the reaction MoCl5* → MoCl4* + Cl* on Mo(110) precovered with 14.3 Zn per nm², 1.12 nm² cell by rev-vdW-DF2 (remark: this method missed its lab check on clean surfaces' barriers) => activation barrier from the adsorbed reactant 0.15 eV, energy of the transition state relative to the gas-phase reactant -2.60 eV
H loss from SiHN(C(CH3)(NCH(CH3)2))(CH(CH3)2)* on Cu(111) to give SiN(C(CH3)(NCH(CH3)2))(CH(CH3)2)* and H* by r2SCAN+rVV10//rev-vdW-DF2 (remark: the same calculation in rev-vdW-DF2 missed its lab check) => activation barrier from the adsorbed reactant 0.31 eV
CCCHCHCC(ads) → CCHCHCC(ads) + C(ads) on mixed-terminated (Al/Ni) NiAl(110) by RPBE//rev-vdW-DF2 => activation barrier from the adsorbed reactant 1.89 eV
formation of cyclo[CH2CH2CH2CH2CHCH]* and H* from cyclo[CH2CH2CH2CH2CH2CH]* on the Ni(111) facet by RPBE//rev-vdW-DF2 => activation barrier from the adsorbed reactant 0.57 eV
reaction cyclo[CH2CHCHCHCHCH]* → C6H6* + H* on N/Ti-terminated TiN(100) by r2SCAN+rVV10//rev-vdW-DF2 (remark: the same calculation in rev-vdW-DF2 missed its lab check) => activation barrier from the adsorbed reactant 0.78 eV
decomposition step of surface-bound cyclic CCCH2CHCHCHCHCH2 to cyclic CCCH2CHCHCHCHCH plus adsorbed H on Al/Ir-terminated IrAl(110) by RPBE//rev-vdW-DF2 => activation barrier from the adsorbed reactant 1.72 eV
elementary step CCCCC* + * → CCCC* + C* on Rh(211) by r2SCAN+rVV10//rev-vdW-DF2 (remark: the same calculation in rev-vdW-DF2 missed its lab check; the slab's lower magnetic state isn't used) => activation barrier from the adsorbed reactant 1.24 eV
the reaction CNH* → CN* + H* on N-terminated ε-TaN(10-11) by RPBE//rev-vdW-DF2 (remark: a much lower path may exist) => activation barrier from the adsorbed reactant 0.96 eV
MoSi2(10-11) surface reaction CH3OH* → CH3O* + H* (hexagonal crystal structure, Si-terminated slab) by RPBE//rev-vdW-DF2 => activation barrier from the adsorbed reactant 0.45 eV, energy of the transition state relative to the gas-phase reactant 0.41 eV
formation of 2 SiH3* from Si2H6* on the Ru/Si termination of CsCl-type RuSi(110) by rev-vdW-DF2 (remark: this method missed its lab check; an adsorbate has partly split; it probably has a faster way to split) => activation barrier from the adsorbed reactant 0.94 eV
elementary step C2H2* + * → CHC* + H* on NbSi2(10-12) with Si termination by rev-vdW-DF2 (remark: this method missed its lab check) => activation barrier from the adsorbed reactant 0.88 eV, energy of the transition state relative to the gas-phase reactant -1.79 eV
N2H4* dissociation to NH2NH* + H* at the (10-11) surface of ruthenium by rev-vdW-DF2 (remark: this method missed its lab check) => activation barrier from the adsorbed reactant 0.73 eV, energy of the transition state relative to the gas-phase reactant -1.10 eV
reaction Al(N(CH3)2)2(CH3O)* → Al(N(CH3)2)(CH3O)* + N(CH3)2* on Al-terminated Al3Ta(110) by optB88-vdW//rev-vdW-DF2 (remark: the same calculation in rev-vdW-DF2 missed its lab check) => activation barrier from the adsorbed reactant 0.94 eV, energy of the transition state relative to the gas-phase reactant -2.50 eV
elementary step CH3NH2* + * → CH2NH2* + H* on RuAl(100) with Al termination by RPBE//rev-vdW-DF2 (remark: the program warned about an electronic state) => activation barrier from the adsorbed reactant 1.62 eV
splitting of a C6 chain into CCCC and C2 (all adsorbed) on the (111) face of iridium, chain-C6: a chain of bare carbon atoms by r2SCAN+rVV10//rev-vdW-DF2 (remark: the same calculation in rev-vdW-DF2 missed its lab check) => activation barrier from the adsorbed reactant 1.98 eV
elementary step CCO* + * → CO* + C* on W(110) by r2SCAN+rVV10//rev-vdW-DF2 (remark: the same calculation in rev-vdW-DF2 missed its lab check) => activation barrier from the adsorbed reactant 0.89 eV
HN(CH3)2* → N(CH3)2* + H* on Si-terminated HfSi(210) (b < c < a) by r2SCAN+rVV10//rev-vdW-DF2 (remark: the same calculation in rev-vdW-DF2 missed its lab check) => activation barrier from the adsorbed reactant 1.19 eV, energy of the transition state relative to the gas-phase reactant -0.46 eV
SiF3I(ads) → SiF2I(ads) + F(ads) on Ni-terminated δ-Ni2Si(100) (axes b < a < c) by RPBE//rev-vdW-DF2 (remark: DFT didn't follow the whole path) => activation barrier from the adsorbed reactant 1.01 eV, energy of the transition state relative to the gas-phase reactant 0.92 eV
reaction CHC* → CH* + C* on Co/Si-terminated CoSi(100) precovered with 12.8 Si per nm², surface cell area 1.17 nm² by r2SCAN+rVV10//rev-vdW-DF2 (remark: the same calculation in rev-vdW-DF2 missed its lab check on clean surfaces' barriers; the barrier may be too high, as the path starts above the reactants' lowest state; the slab's lower magnetic state isn't used) => activation barrier from the adsorbed reactant 1.37 eV, energy of the transition state less that on the clean surface, both relative to the gas -0.08 eV
decomposition of adsorbed TiF to Ti and F adatoms over aluminum-terminated gamma-TiAl(110) by optB88-vdW//rev-vdW-DF2 (remark: the same calculation in rev-vdW-DF2 missed its lab check) => activation barrier from the adsorbed reactant 1.01 eV
reaction chain-C6* → 2 CCC* on Si-terminated C54-TiSi2(111), chain-C6: a chain of bare carbon atoms by r2SCAN+rVV10//rev-vdW-DF2 (remark: the same calculation in rev-vdW-DF2 missed its lab check; the surface itself rearranges; a much lower path may exist) => activation barrier from the adsorbed reactant 1.75 eV
WCl6(a) → WCl5(a) + Cl(a) on the Si-terminated (112) face of the tetragonal polymorph of WSi2 by rev-vdW-DF2 (remark: this method missed its lab check; the barrier may be too low, as DFT didn't follow the whole path) => activation barrier from the adsorbed reactant 0.03 eV, energy of the transition state relative to the gas-phase reactant -2.24 eV
elementary step CH3N(CH2)CHCH(CH3)O* + * → CH3CH(O)CHN(CH2)CH2* + H* on NiSi2(111) with Si termination by rev-vdW-DF2 (remark: this method missed its lab check; the barrier may be too low, as DFT didn't follow the whole path) => activation barrier from the adsorbed reactant 0.86 eV
the reaction HCO* → CO* + H* on Mo/N-terminated β-Mo2N(001) by r2SCAN+rVV10//rev-vdW-DF2 (remark: the same calculation in rev-vdW-DF2 missed its lab check) => activation barrier from the adsorbed reactant 0.33 eV
reaction SiH* → H* + Si* on Ni/Si-terminated NiSi(010) (axes b < a < c) by optB88-vdW//rev-vdW-DF2 (remark: the same calculation in rev-vdW-DF2 missed its lab check) => activation barrier from the adsorbed reactant 0.16 eV
elementary step SiBr2Cl* + * → SiBrCl* + Br* on Mo3Si(110) with Si termination by RPBE//rev-vdW-DF2 => activation barrier from the adsorbed reactant 0.24 eV